Relaxed structures from a DFT study of the etch step HF(g) → F (on 3 Zn) + H (on 1 O), with the surface's O-Zn parted (HF splitting its H-F bond, starting over Zn and O) on fluorinated wurtzite ZnO(10-10), with 11.9 F per nm²

They can include metastable forms, forms that only their symmetry keeps from distorting, and reference structures, such as a clean host or a free molecule. Many lattices were held, and may come from another functional. Learned potentials proposed many of the starting structures, and made any amorphous part.

A slab (33 F, 1 H, 48 O and 64 Zn atoms), relaxed in r2SCAN+rVV10 with the first 72 atoms held:
146
Lattice="12.9027 0 0 0 10.3924 0 0 0 27.5" pbc="T T F"
F 0.228 5.084 6
F 6.679 5.086 6.001
F 0.231 10.291 6
F 6.679 10.28 6.001
F 3.348 4.795 6.56
F 9.8 4.792 6.567
F 3.35 9.99 6.565
F 9.803 9.985 6.575
Zn 5.143 0.086 7.165
Zn 11.598 0.092 7.163
Zn 5.142 5.278 7.165
Zn 11.596 5.282 7.165
Zn 1.609 5.006 7.352
Zn 8.059 5.004 7.354
Zn 1.609 10.204 7.354
Zn 8.057 10.197 7.355
O 4.894 1.881 7.752
O 11.345 1.885 7.753
O 4.891 7.072 7.755
O 11.343 7.074 7.755
F 1.657 1.815 7.924
F 8.106 1.809 7.923
F 1.655 7.01 7.924
F 8.105 7.008 7.924
Zn 6.365 2.623 8.646
Zn 12.816 2.628 8.646
O 0.067 4.546 8.565
O 6.515 4.541 8.564
Zn 6.362 7.818 8.645
Zn 12.815 7.821 8.645
O 0.065 9.74 8.562
O 6.511 9.736 8.564
Zn 3.394 2.386 8.68
Zn 9.843 2.387 8.68
Zn 3.392 7.582 8.68
Zn 9.842 7.583 8.68
F 2.96 4.326 8.984
F 9.396 4.321 8.989
F 2.952 9.521 8.988
F 9.393 9.515 8.994
Zn 0.012 5.168 10.414
Zn 6.463 5.165 10.413
Zn 0.011 10.362 10.412
Zn 6.462 10.361 10.413
O 0.014 1.943 10.505
O 6.466 1.941 10.506
O 0.015 7.141 10.506
O 6.466 7.138 10.506
O 3.229 1.921 10.573
O 9.68 1.92 10.573
O 3.228 7.118 10.574
O 9.68 7.115 10.574
Zn 3.212 5.186 10.766
Zn 9.664 5.185 10.766
Zn 3.213 10.382 10.767
Zn 9.664 10.382 10.767
Zn 1.595 2.583 11.441
Zn 4.875 2.57 11.447
Zn 8.046 2.583 11.441
Zn 11.327 2.569 11.447
Zn 1.595 7.781 11.441
Zn 4.876 7.765 11.447
Zn 8.047 7.78 11.441
Zn 11.326 7.766 11.447
O 1.552 4.545 11.519
O 4.884 4.542 11.481
O 8.002 4.544 11.52
O 11.336 4.541 11.481
O 1.551 9.742 11.519
O 4.884 9.737 11.481
O 8.002 9.741 11.52
O 11.336 9.738 11.481
O 8.064 1.947 13.309
O 1.605 1.962 13.33
O 11.389 1.954 13.315
Zn 11.343 5.176 13.346
O 4.883 7.136 13.339
O 1.551 7.156 13.316
O 7.999 7.152 13.308
O 11.341 7.156 13.346
Zn 4.924 10.379 13.342
Zn 1.571 -0.001 13.374
O 4.93 1.959 13.363
Zn 1.566 5.185 13.379
Zn 4.882 5.156 13.359
Zn 8.006 5.185 13.378
Zn 8.022 10.379 13.382
Zn 11.367 10.378 13.357
Zn 9.663 7.808 14.045
Zn 3.255 2.575 14.135
Zn 9.714 2.586 14.08
Zn 3.215 7.783 14.059
O 3.219 4.527 14.24
O 9.673 4.535 14.199
O 3.254 9.733 14.217
O 9.692 9.744 14.227
O 12.901 4.554 14.33
O 6.454 9.709 14.346
Zn 0.035 2.582 14.416
Zn 6.529 2.579 14.434
O 6.445 4.548 14.35
Zn 6.463 7.731 14.426
Zn 0.013 7.783 14.427
O 0.021 9.755 14.357
F 9.369 6.964 15.827
F 9.998 1.781 15.868
F 2.999 6.965 15.869
F 3.148 1.79 15.985
Zn 3.315 4.951 16.14
Zn 9.808 5.013 16.091
Zn 3.369 10.23 16.075
Zn 9.871 10.176 16.129
Zn 12.821 0.048 16.227
Zn 6.475 0.07 16.164
O 6.854 1.905 16.201
Zn 6.293 5.147 16.229
Zn 12.713 5.25 16.179
O 0.093 1.962 16.253
O 6.459 7.099 16.274
O 0.042 7.162 16.272
F 1.556 4.555 16.926
F 8.09 4.561 16.922
F 8.144 9.53 16.863
F 1.698 9.605 16.896
O 11.267 4.448 17.046
O 4.79 4.492 17.132
O 4.911 9.661 17.059
O 11.351 9.691 17.118
Zn 11.326 2.596 17.53
Zn 8.058 7.548 17.473
Zn 1.597 7.591 17.466
Zn 1.325 2.569 17.624
Zn 5.127 7.735 17.634
Zn 7.864 2.582 17.668
Zn 11.591 7.9 17.704
H 4.917 10.369 17.861
Zn 4.83 2.918 18.203
F 9.579 2.181 18.335
F 9.805 7.347 18.267
F 3.345 7.467 18.295
F 5.043 1.06 18.588
F 2.892 2.768 18.59
F 12.732 2.378 18.841
F 0.241 7.677 18.843
F 6.665 7.733 18.811
F 6.624 3.25 18.938

A slab (33 F, 1 H, 48 O and 64 Zn atoms), relaxed in r2SCAN+rVV10 with the first 72 atoms held:
146
Lattice="12.9027 0 0 0 10.3924 0 0 0 27.5" pbc="T T F"
F 0.228 5.084 6
F 6.679 5.086 6.001
F 0.231 10.291 6
F 6.679 10.28 6.001
F 3.348 4.795 6.56
F 9.8 4.792 6.567
F 3.35 9.99 6.565
F 9.803 9.985 6.575
Zn 5.143 0.086 7.165
Zn 11.598 0.092 7.163
Zn 5.142 5.278 7.165
Zn 11.596 5.282 7.165
Zn 1.609 5.006 7.352
Zn 8.059 5.004 7.354
Zn 1.609 10.204 7.354
Zn 8.057 10.197 7.355
O 4.894 1.881 7.752
O 11.345 1.885 7.753
O 4.891 7.072 7.755
O 11.343 7.074 7.755
F 1.657 1.815 7.924
F 8.106 1.809 7.923
F 1.655 7.01 7.924
F 8.105 7.008 7.924
Zn 6.365 2.623 8.646
Zn 12.816 2.628 8.646
O 0.067 4.546 8.565
O 6.515 4.541 8.564
Zn 6.362 7.818 8.645
Zn 12.815 7.821 8.645
O 0.065 9.74 8.562
O 6.511 9.736 8.564
Zn 3.394 2.386 8.68
Zn 9.843 2.387 8.68
Zn 3.392 7.582 8.68
Zn 9.842 7.583 8.68
F 2.96 4.326 8.984
F 9.396 4.321 8.989
F 2.952 9.521 8.988
F 9.393 9.515 8.994
Zn 0.012 5.168 10.414
Zn 6.463 5.165 10.413
Zn 0.011 10.362 10.412
Zn 6.462 10.361 10.413
O 0.014 1.943 10.505
O 6.466 1.941 10.506
O 0.015 7.141 10.506
O 6.466 7.138 10.506
O 3.229 1.921 10.573
O 9.68 1.92 10.573
O 3.228 7.118 10.574
O 9.68 7.115 10.574
Zn 3.212 5.186 10.766
Zn 9.664 5.185 10.766
Zn 3.213 10.382 10.767
Zn 9.664 10.382 10.767
Zn 1.595 2.583 11.441
Zn 4.875 2.57 11.447
Zn 8.046 2.583 11.441
Zn 11.327 2.569 11.447
Zn 1.595 7.781 11.441
Zn 4.876 7.765 11.447
Zn 8.047 7.78 11.441
Zn 11.326 7.766 11.447
O 1.552 4.545 11.519
O 4.884 4.542 11.481
O 8.002 4.544 11.52
O 11.336 4.541 11.481
O 1.551 9.742 11.519
O 4.884 9.737 11.481
O 8.002 9.741 11.52
O 11.336 9.738 11.481
O 8.091 1.93 13.253
O 1.577 1.964 13.297
O 11.372 1.953 13.317
O 4.881 7.121 13.336
O 8.015 7.13 13.308
O 1.583 7.165 13.332
Zn 4.917 10.387 13.341
Zn 1.579 0.002 13.391
O 4.935 1.969 13.351
Zn 4.913 5.14 13.352
Zn 11.345 5.149 13.361
Zn 1.564 5.189 13.373
Zn 8.03 5.158 13.383
O 11.341 7.139 13.356
Zn 7.997 10.373 13.397
Zn 11.35 10.377 13.362
Zn 9.691 2.534 14.137
Zn 3.248 2.562 14.097
Zn 3.236 7.841 14.071
Zn 9.67 7.817 14.07
O 3.235 4.521 14.226
O 9.677 4.503 14.24
O 9.67 9.752 14.241
O 3.273 9.782 14.287
Zn 0.024 2.549 14.431
Zn 6.57 2.479 14.448
O 0.016 4.542 14.354
O 6.46 4.463 14.35
Zn 6.469 7.74 14.383
Zn 0.017 7.785 14.422
O 6.422 9.704 14.373
O 0.019 9.755 14.352
F 2.508 1.828 15.823
F 9.329 6.937 15.834
O 7.517 1.64 15.938
F 10.158 1.85 15.94
F 3.142 7.025 15.901
Zn 3.424 0.062 16.12
Zn 3.331 5.015 16.078
Zn 9.825 5.006 16.114
Zn 9.747 10.273 16.144
Zn 12.748 0.043 16.219
Zn 6.462 0.079 16.206
F 4.889 1.628 16.164
Zn 6.352 5.151 16.162
Zn 12.786 5.238 16.202
O 6.458 7.088 16.229
O 12.846 1.964 16.289
O 0.108 7.158 16.27
F 1.726 9.7 16.907
F 1.646 4.468 16.955
F 8.077 4.48 16.985
F 8.11 9.476 16.981
O 11.262 9.61 17.013
O 11.294 4.585 17.13
O 4.806 4.689 17.175
O 4.913 9.584 17.174
Zn 1.397 2.464 17.523
Zn 8.087 2.454 17.528
Zn 5.041 7.513 17.548
Zn 8.021 7.519 17.49
Zn 1.571 7.717 17.48
Zn 11.434 2.718 17.586
Zn 11.533 7.85 17.656
Zn 4.798 2.897 17.764
H 4.867 9.94 18.074
F 9.765 7.279 18.284
F 3.288 7.504 18.345
F 3.124 2.155 18.357
F 9.706 2.324 18.462
F 6.43 2.346 18.582
F 6.559 7.547 18.789
F 0.182 7.783 18.831
F 0.026 2.556 18.865

A slab (33 F, 1 H, 48 O and 64 Zn atoms), relaxed in r2SCAN+rVV10 with the first 72 atoms held:
146
Lattice="12.9027 0 0 0 10.3924 0 0 0 27.5" pbc="T T F"
F 0.228 5.084 6
F 6.679 5.086 6.001
F 0.231 10.291 6
F 6.679 10.28 6.001
F 3.348 4.795 6.56
F 9.8 4.792 6.567
F 3.35 9.99 6.565
F 9.803 9.985 6.575
Zn 5.143 0.086 7.165
Zn 11.598 0.092 7.163
Zn 5.142 5.278 7.165
Zn 11.596 5.282 7.165
Zn 1.609 5.006 7.352
Zn 8.059 5.004 7.354
Zn 1.609 10.204 7.354
Zn 8.057 10.197 7.355
O 4.894 1.881 7.752
O 11.345 1.885 7.753
O 4.891 7.072 7.755
O 11.343 7.074 7.755
F 1.657 1.815 7.924
F 8.106 1.809 7.923
F 1.655 7.01 7.924
F 8.105 7.008 7.924
Zn 6.365 2.623 8.646
Zn 12.816 2.628 8.646
O 0.067 4.546 8.565
O 6.515 4.541 8.564
Zn 6.362 7.818 8.645
Zn 12.815 7.821 8.645
O 0.065 9.74 8.562
O 6.511 9.736 8.564
Zn 3.394 2.386 8.68
Zn 9.843 2.387 8.68
Zn 3.392 7.582 8.68
Zn 9.842 7.583 8.68
F 2.96 4.326 8.984
F 9.396 4.321 8.989
F 2.952 9.521 8.988
F 9.393 9.515 8.994
Zn 0.012 5.168 10.414
Zn 6.463 5.165 10.413
Zn 0.011 10.362 10.412
Zn 6.462 10.361 10.413
O 0.014 1.943 10.505
O 6.466 1.941 10.506
O 0.015 7.141 10.506
O 6.466 7.138 10.506
O 3.229 1.921 10.573
O 9.68 1.92 10.573
O 3.228 7.118 10.574
O 9.68 7.115 10.574
Zn 3.212 5.186 10.766
Zn 9.664 5.185 10.766
Zn 3.213 10.382 10.767
Zn 9.664 10.382 10.767
Zn 1.595 2.583 11.441
Zn 4.875 2.57 11.447
Zn 8.046 2.583 11.441
Zn 11.327 2.569 11.447
Zn 1.595 7.781 11.441
Zn 4.876 7.765 11.447
Zn 8.047 7.78 11.441
Zn 11.326 7.766 11.447
O 1.552 4.545 11.519
O 4.884 4.542 11.481
O 8.002 4.544 11.52
O 11.336 4.541 11.481
O 1.551 9.742 11.519
O 4.884 9.737 11.481
O 8.002 9.741 11.52
O 11.336 9.738 11.481
O 1.55 1.963 13.326
O 4.907 1.951 13.344
O 8.013 1.96 13.312
Zn 4.933 5.182 13.34
O 1.55 7.147 13.315
O 4.906 7.157 13.348
O 8.007 7.165 13.313
O 11.365 1.956 13.358
Zn 1.568 5.177 13.391
Zn 8.019 5.201 13.369
Zn 11.375 5.172 13.357
O 11.355 7.152 13.352
Zn 1.578 10.387 13.381
Zn 4.919 10.368 13.35
Zn 8.025 10.389 13.374
Zn 11.375 10.37 13.353
Zn 3.227 2.604 14.046
Zn 9.681 2.609 14.043
Zn 3.217 7.779 14.056
Zn 9.678 7.798 14.051
O 3.266 4.543 14.177
O 9.683 4.548 14.187
O 3.248 9.722 14.204
O 9.694 9.74 14.209
O 0.021 9.718 14.337
Zn 6.479 2.574 14.43
O 6.474 4.548 14.353
O 0.009 4.561 14.372
Zn 6.477 7.776 14.437
O 6.471 9.749 14.353
Zn 0.026 2.591 14.467
Zn 0.029 7.739 14.461
F 3.014 1.716 15.828
F 9.429 1.779 15.848
F 2.963 6.941 15.85
F 9.404 6.955 15.846
Zn 3.461 5.011 16.069
Zn 9.828 5.007 16.081
Zn 3.433 10.142 16.1
Zn 9.838 10.206 16.096
Zn 6.365 0.031 16.216
Zn 6.377 5.226 16.214
Zn 12.833 10.344 16.201
O 0.08 1.883 16.317
O 6.532 1.951 16.283
Zn 12.826 5.244 16.288
O 6.529 7.146 16.286
O 0.058 7.169 16.339
F 1.72 4.277 16.621
F 8.122 4.412 16.913
F 1.698 9.604 16.867
F 8.122 9.617 16.903
O 11.298 4.404 16.984
O 4.891 4.492 17.098
O 4.896 9.671 17.105
O 11.3 9.75 17.102
Zn 1.667 2.393 17.395
Zn 8.084 2.41 17.492
Zn 8.079 7.616 17.49
Zn 11.56 2.62 17.567
Zn 1.6 7.596 17.577
Zn 5.153 2.692 17.671
Zn 5.153 7.872 17.688
Zn 11.594 7.961 17.712
F 9.823 2.145 18.297
F 3.353 2.187 18.278
F 3.364 7.367 18.295
F 9.82 7.394 18.286
F 0.566 5.425 18.679
F 6.694 2.501 18.84
F 0.297 2.963 18.753
H 0.466 4.475 18.844
F 6.7 7.702 18.849
F 0.247 8.124 18.849

A slab (33 F, 1 H, 48 O and 64 Zn atoms), relaxed in r2SCAN+rVV10 with the first 72 atoms held:
146
Lattice="12.9027 0 0 0 10.3924 0 0 0 27.5" pbc="T T F"
F 0.228 5.084 6
F 6.679 5.086 6.001
F 0.231 10.291 6
F 6.679 10.28 6.001
F 3.348 4.795 6.56
F 9.8 4.792 6.567
F 3.35 9.99 6.565
F 9.803 9.985 6.575
Zn 5.143 0.086 7.165
Zn 11.598 0.092 7.163
Zn 5.142 5.278 7.165
Zn 11.596 5.282 7.165
Zn 1.609 5.006 7.352
Zn 8.059 5.004 7.354
Zn 1.609 10.204 7.354
Zn 8.057 10.197 7.355
O 4.894 1.881 7.752
O 11.345 1.885 7.753
O 4.891 7.072 7.755
O 11.343 7.074 7.755
F 1.657 1.815 7.924
F 8.106 1.809 7.923
F 1.655 7.01 7.924
F 8.105 7.008 7.924
Zn 6.365 2.623 8.646
Zn 12.816 2.628 8.646
O 0.067 4.546 8.565
O 6.515 4.541 8.564
Zn 6.362 7.818 8.645
Zn 12.815 7.821 8.645
O 0.065 9.74 8.562
O 6.511 9.736 8.564
Zn 3.394 2.386 8.68
Zn 9.843 2.387 8.68
Zn 3.392 7.582 8.68
Zn 9.842 7.583 8.68
F 2.96 4.326 8.984
F 9.396 4.321 8.989
F 2.952 9.521 8.988
F 9.393 9.515 8.994
Zn 0.012 5.168 10.414
Zn 6.463 5.165 10.413
Zn 0.011 10.362 10.412
Zn 6.462 10.361 10.413
O 0.014 1.943 10.505
O 6.466 1.941 10.506
O 0.015 7.141 10.506
O 6.466 7.138 10.506
O 3.229 1.921 10.573
O 9.68 1.92 10.573
O 3.228 7.118 10.574
O 9.68 7.115 10.574
Zn 3.212 5.186 10.766
Zn 9.664 5.185 10.766
Zn 3.213 10.382 10.767
Zn 9.664 10.382 10.767
Zn 1.595 2.583 11.441
Zn 4.875 2.57 11.447
Zn 8.046 2.583 11.441
Zn 11.327 2.569 11.447
Zn 1.595 7.781 11.441
Zn 4.876 7.765 11.447
Zn 8.047 7.78 11.441
Zn 11.326 7.766 11.447
O 1.552 4.545 11.519
O 4.884 4.542 11.481
O 8.002 4.544 11.52
O 11.336 4.541 11.481
O 1.551 9.742 11.519
O 4.884 9.737 11.481
O 8.002 9.741 11.52
O 11.336 9.738 11.481
O 1.57 1.958 13.32
O 8.005 1.956 13.311
O 11.352 1.953 13.349
O 1.553 7.142 13.307
O 4.913 7.14 13.342
O 11.355 7.149 13.345
O 8.014 7.163 13.313
Zn 4.92 10.383 13.344
Zn 11.348 10.368 13.35
O 4.898 1.962 13.351
Zn 1.588 5.175 13.391
Zn 4.912 5.159 13.357
Zn 8.037 5.198 13.37
Zn 11.376 5.175 13.351
Zn 1.574 10.383 13.378
Zn 8.015 10.383 13.386
Zn 9.672 2.605 14.047
Zn 3.223 7.779 14.029
Zn 3.223 2.585 14.103
Zn 9.684 7.791 14.065
O 9.699 4.542 14.211
O 3.257 9.721 14.188
O 9.679 9.732 14.222
O 0.019 4.537 14.344
O 3.253 4.528 14.251
O 6.483 4.537 14.329
O 0.003 9.736 14.316
Zn 0.029 2.568 14.437
Zn 6.478 2.563 14.439
Zn 0.029 7.765 14.442
Zn 6.479 7.792 14.413
O 6.452 9.767 14.384
F 9.39 1.751 15.832
F 2.993 6.966 15.829
F 3.012 1.688 15.888
F 9.432 6.933 15.851
Zn 9.883 4.983 16.109
Zn 3.395 10.115 16.085
Zn 9.841 10.198 16.118
Zn 12.811 0.034 16.177
Zn 3.424 5.012 16.152
Zn 12.818 5.207 16.214
Zn 6.439 5.264 16.155
Zn 6.324 0.041 16.254
O 0.113 1.943 16.288
O 6.501 1.963 16.302
O 0.065 7.122 16.283
O 6.566 7.186 16.262
F 1.632 9.48 16.688
F 1.68 4.429 16.874
F 8.146 4.402 16.876
F 8.105 9.66 16.928
O 11.34 4.447 17.086
O 4.952 4.645 17.107
O 11.331 9.687 17.062
O 4.853 9.634 17.152
Zn 1.651 2.409 17.519
Zn 8.096 2.406 17.479
Zn 1.631 7.594 17.502
Zn 8.093 7.649 17.496
Zn 5.152 7.762 17.64
Zn 11.619 2.66 17.687
Zn 5.209 2.848 17.695
Zn 11.613 7.898 17.662
F 9.83 2.133 18.268
F 3.395 2.532 18.275
F 3.376 7.281 18.261
F 9.822 7.416 18.285
H 3.907 10.072 18.408
F 6.737 2.566 18.848
F 0.243 7.718 18.836
F 6.689 7.689 18.829
F 3.065 10.266 18.827
F 0.25 2.495 18.851

A slab (33 F, 1 H, 48 O and 64 Zn atoms), relaxed in r2SCAN+rVV10 with the first 72 atoms held:
146
Lattice="12.9027 0 0 0 10.3924 0 0 0 27.5" pbc="T T F"
F 0.228 5.084 6
F 6.679 5.086 6.001
F 0.231 10.291 6
F 6.679 10.28 6.001
F 3.348 4.795 6.56
F 9.8 4.792 6.567
F 3.35 9.99 6.565
F 9.803 9.985 6.575
Zn 5.143 0.086 7.165
Zn 11.598 0.092 7.163
Zn 5.142 5.278 7.165
Zn 11.596 5.282 7.165
Zn 1.609 5.006 7.352
Zn 8.059 5.004 7.354
Zn 1.609 10.204 7.354
Zn 8.057 10.197 7.355
O 4.894 1.881 7.752
O 11.345 1.885 7.753
O 4.891 7.072 7.755
O 11.343 7.074 7.755
F 1.657 1.815 7.924
F 8.106 1.809 7.923
F 1.655 7.01 7.924
F 8.105 7.008 7.924
Zn 6.365 2.623 8.646
Zn 12.816 2.628 8.646
O 0.067 4.546 8.565
O 6.515 4.541 8.564
Zn 6.362 7.818 8.645
Zn 12.815 7.821 8.645
O 0.065 9.74 8.562
O 6.511 9.736 8.564
Zn 3.394 2.386 8.68
Zn 9.843 2.387 8.68
Zn 3.392 7.582 8.68
Zn 9.842 7.583 8.68
F 2.96 4.326 8.984
F 9.396 4.321 8.989
F 2.952 9.521 8.988
F 9.393 9.515 8.994
Zn 0.012 5.168 10.414
Zn 6.463 5.165 10.413
Zn 0.011 10.362 10.412
Zn 6.462 10.361 10.413
O 0.014 1.943 10.505
O 6.466 1.941 10.506
O 0.015 7.141 10.506
O 6.466 7.138 10.506
O 3.229 1.921 10.573
O 9.68 1.92 10.573
O 3.228 7.118 10.574
O 9.68 7.115 10.574
Zn 3.212 5.186 10.766
Zn 9.664 5.185 10.766
Zn 3.213 10.382 10.767
Zn 9.664 10.382 10.767
Zn 1.595 2.583 11.441
Zn 4.875 2.57 11.447
Zn 8.046 2.583 11.441
Zn 11.327 2.569 11.447
Zn 1.595 7.781 11.441
Zn 4.876 7.765 11.447
Zn 8.047 7.78 11.441
Zn 11.326 7.766 11.447
O 1.552 4.545 11.519
O 4.884 4.542 11.481
O 8.002 4.544 11.52
O 11.336 4.541 11.481
O 1.551 9.742 11.519
O 4.884 9.737 11.481
O 8.002 9.741 11.52
O 11.336 9.738 11.481
O 8.023 1.946 13.322
O 1.562 1.964 13.314
O 4.898 1.952 13.343
O 4.901 7.142 13.341
O 8.017 7.15 13.313
O 1.557 7.163 13.313
Zn 4.895 10.369 13.345
Zn 1.576 -0.001 13.379
O 11.357 1.961 13.355
Zn 1.583 5.198 13.371
Zn 4.924 5.169 13.351
Zn 8.04 5.183 13.385
Zn 11.364 5.174 13.351
O 11.353 7.154 13.35
Zn 8.029 10.369 13.384
Zn 11.371 10.376 13.351
Zn 3.227 2.608 14.056
Zn 9.676 2.567 14.093
Zn 3.23 7.79 14.057
Zn 9.673 7.807 14.065
O 3.246 4.546 14.215
O 9.705 4.512 14.22
O 3.233 9.73 14.222
O 9.711 9.749 14.222
O 6.476 4.517 14.328
O 0.025 4.556 14.339
O 6.447 9.73 14.309
Zn 6.477 2.547 14.43
Zn 0.032 2.584 14.431
Zn 0.026 7.793 14.424
Zn 6.479 7.761 14.434
O 0.019 9.765 14.36
F 2.999 1.744 15.844
F 2.979 6.949 15.849
F 9.431 6.909 15.83
F 9.455 1.755 15.947
Zn 3.423 5.003 16.11
Zn 9.893 4.969 16.11
Zn 9.841 10.145 16.148
Zn 3.419 10.173 16.117
Zn 6.363 0.005 16.178
Zn 12.81 0.052 16.221
Zn 6.371 5.17 16.19
Zn 12.874 5.285 16.174
O 6.538 1.918 16.283
O 0.111 1.973 16.288
O 6.499 7.083 16.262
O 0.099 7.2 16.281
F 8.083 9.387 16.589
F 1.692 4.414 16.884
F 8.153 4.388 16.867
F 1.678 9.655 16.923
O 4.882 4.459 17.08
O 11.395 4.585 17.094
O 4.896 9.647 17.073
O 11.338 9.711 17.126
Zn 1.698 2.404 17.468
Zn 8.098 2.398 17.494
Zn 8.073 7.534 17.458
Zn 1.637 7.651 17.499
Zn 5.179 2.673 17.674
Zn 11.741 2.818 17.678
Zn 5.158 7.847 17.652
Zn 11.606 7.897 17.682
F 3.413 2.134 18.29
F 3.365 7.385 18.287
F 9.817 7.383 18.265
F 9.949 2.452 18.408
F 8.727 0.436 18.571
H 9.428 1.045 18.82
F 6.732 2.633 18.837
F 0.245 7.724 18.848
F 6.704 7.663 18.817
F 0.345 2.536 18.854

A slab (33 F, 1 H, 48 O and 64 Zn atoms), relaxed in r2SCAN+rVV10 with the first 72 atoms held:
146
Lattice="12.9027 0 0 0 10.3924 0 0 0 27.5" pbc="T T F"
F 0.228 5.084 6
F 6.679 5.086 6.001
F 0.231 10.291 6
F 6.679 10.28 6.001
F 3.348 4.795 6.56
F 9.8 4.792 6.567
F 3.35 9.99 6.565
F 9.803 9.985 6.575
Zn 5.143 0.086 7.165
Zn 11.598 0.092 7.163
Zn 5.142 5.278 7.165
Zn 11.596 5.282 7.165
Zn 1.609 5.006 7.352
Zn 8.059 5.004 7.354
Zn 1.609 10.204 7.354
Zn 8.057 10.197 7.355
O 4.894 1.881 7.752
O 11.345 1.885 7.753
O 4.891 7.072 7.755
O 11.343 7.074 7.755
F 1.657 1.815 7.924
F 8.106 1.809 7.923
F 1.655 7.01 7.924
F 8.105 7.008 7.924
Zn 6.365 2.623 8.646
Zn 12.816 2.628 8.646
O 0.067 4.546 8.565
O 6.515 4.541 8.564
Zn 6.362 7.818 8.645
Zn 12.815 7.821 8.645
O 0.065 9.74 8.562
O 6.511 9.736 8.564
Zn 3.394 2.386 8.68
Zn 9.843 2.387 8.68
Zn 3.392 7.582 8.68
Zn 9.842 7.583 8.68
F 2.96 4.326 8.984
F 9.396 4.321 8.989
F 2.952 9.521 8.988
F 9.393 9.515 8.994
Zn 0.012 5.168 10.414
Zn 6.463 5.165 10.413
Zn 0.011 10.362 10.412
Zn 6.462 10.361 10.413
O 0.014 1.943 10.505
O 6.466 1.941 10.506
O 0.015 7.141 10.506
O 6.466 7.138 10.506
O 3.229 1.921 10.573
O 9.68 1.92 10.573
O 3.228 7.118 10.574
O 9.68 7.115 10.574
Zn 3.212 5.186 10.766
Zn 9.664 5.185 10.766
Zn 3.213 10.382 10.767
Zn 9.664 10.382 10.767
Zn 1.595 2.583 11.441
Zn 4.875 2.57 11.447
Zn 8.046 2.583 11.441
Zn 11.327 2.569 11.447
Zn 1.595 7.781 11.441
Zn 4.876 7.765 11.447
Zn 8.047 7.78 11.441
Zn 11.326 7.766 11.447
O 1.552 4.545 11.519
O 4.884 4.542 11.481
O 8.002 4.544 11.52
O 11.336 4.541 11.481
O 1.551 9.742 11.519
O 4.884 9.737 11.481
O 8.002 9.741 11.52
O 11.336 9.738 11.481
O 1.538 1.925 13.302
O 11.322 1.927 13.329
O 4.921 1.962 13.33
O 7.997 1.953 13.317
Zn 4.878 5.202 13.35
O 8.04 7.148 13.311
O 4.89 7.171 13.316
Zn 4.936 10.385 13.323
Zn 1.577 5.202 13.383
Zn 8.031 5.184 13.371
Zn 11.374 5.19 13.351
O 1.592 7.167 13.359
O 11.387 7.162 13.351
Zn 1.565 10.343 13.387
Zn 11.37 10.339 13.367
Zn 8.023 10.379 13.38
Zn 3.213 2.55 14.006
Zn 9.669 2.595 14.055
Zn 9.707 7.778 14.073
O 3.235 4.491 14.207
O 9.696 4.537 14.221
Zn 3.226 7.828 14.187
O 9.675 9.724 14.222
O 3.298 9.812 14.192
O 0.016 4.517 14.323
O 6.454 4.546 14.326
Zn 0 2.541 14.401
Zn 6.467 2.575 14.428
Zn 6.473 7.732 14.372
O 6.455 9.719 14.37
O 0.011 9.752 14.401
Zn 0.054 7.765 14.527
F 9.351 1.728 15.837
F 3.847 6.763 15.8
F 3.087 1.846 15.854
F 9.513 6.963 15.881
F 2.009 8.495 15.978
Zn 3.463 4.778 16.106
Zn 9.856 4.996 16.112
Zn 3.106 10.203 16.103
Zn 9.821 10.179 16.116
Zn 6.32 0.034 16.163
Zn 12.786 5.044 16.216
Zn 6.414 5.199 16.169
O 6.588 7.132 16.233
Zn 12.786 0.068 16.275
O 6.458 1.936 16.293
O 12.869 2.01 16.259
O 12.795 6.976 16.321
F 8.123 4.345 16.882
F 1.702 4.358 16.887
F 8.045 9.69 16.948
O 11.298 9.61 17.043
O 4.743 9.627 17.094
O 11.265 4.484 17.172
O 4.955 4.569 17.189
F 1.631 0.167 17.379
Zn 4.942 7.492 17.423
Zn 1.61 2.265 17.531
Zn 8.068 2.352 17.476
Zn 7.932 7.688 17.544
Zn 1.396 7.472 17.557
Zn 11.422 7.785 17.608
Zn 11.559 2.676 17.699
Zn 5.179 2.763 17.731
H 4.69 9.946 18.009
F 3.168 7.293 18.248
F 9.791 2.086 18.288
F 3.428 2.182 18.319
F 9.626 7.451 18.35
F 6.37 7.828 18.728
F 0.217 2.533 18.849
F 6.706 2.373 18.863
F 0.041 7.748 18.864
